We ran LDA on titanium-doped ZrO₂ in the polar Pca2_1 phase, Ti on 6.25% of cation sites ((001) film, -2% biaxial strain, Zr₃₀Ti₂O₆₄ SQS cell, single domain, axis 1 = long axis, axis 3 ∥ P (fluorite reference)) (remark: not checked against measurements) and found that its piezoelectric constant e33 is -1.17 C/m², its piezoelectric constant e31 is -0.79 C/m², its piezoelectric constant e32 is -1.98 C/m², its piezoelectric constant e15 is -0.06 C/m² and its piezoelectric constant e24 is 0.97 C/m².

We ran r²SCAN+rVV10//rev-vdW-DF2 on Ru(0001): cyclo[C(CH₂CH₃)CH₂CH₂CH₂CH₂CH₂]* → cyclo[C(CH₂CH₃)CH₂CH₂CH₂CH₂CH]* + H* (remark: not checked against measurements) and found that its reaction energy (each species adsorbed separately) is -0.72 eV.

We ran RPBE//rev-vdW-DF2 on the reaction BHOH* → BOH* + H* on W(110) and found that its activation barrier from the adsorbed reactant is 0.17 eV.

We ran vdW-DF2 on chlorotrimethylsilane on the clean Mo(110) surface (coverage 0.89 per nm², reacted: split into SiC3H9 (on Mo) and Cl (on Mo), 1 Si-Cl bond opened) (remark: the same calculation in r2SCAN+rVV10 missed its lab check; other products may be lower) and found that its reactive adsorption energy from the gas (negative if exothermic) is -1.30 eV.

We ran r²SCAN+rVV10 on NMe3 adsorbed on α-cristobalite SiO2(101) with 2.4 OSiMe3 and 2.4 OH per nm² (molecular adsorption, coverage 0.61 nm⁻²) (remark: distant slab atoms move, so it may depend on the cell's size; one of several forms of this termination) and found that its shortest hydrogen bond (O-H···N, from the surface's H to the acceptor) is 1.65 Å and its largest change in C-N bond length on adsorption is 0.011 Å.

When the reaction SiH2OCH(CH2N(CH3)2)(CH3)* → SiHOCH(CH2N(CH3)2)(CH3)* + H* on Cu(111) is calculated with optB88-vdW//rev-vdW-DF2 (remark: not checked against measurements), the reaction energy (each species adsorbed separately) is 0.00 eV.

We ran RPBE//rev-vdW-DF2 on the reaction Mo(NH2)I3* → Mo(NH)I3* + H* on Mo/N-terminated β-Mo2N(001) (remark: the program warned about an electronic state; close to its periodic image, so may depend on the cell's size) and found that its activation barrier from the adsorbed reactant is 1.29 eV.

We ran LAK on r²SCAN geometries on a Ga atom (bonded to 4 O at 1.84 to 1.86 Å) in amorphous phase of In-Ga-Zn-O with 1:3:2 cation stoichiometry (defect-free, melt-quenched sample 5) (remark: such values missed their lab check; a learned potential made the glass) and found that its quadrupole coupling C_Q of ⁷¹Ga is -10.4 MHz.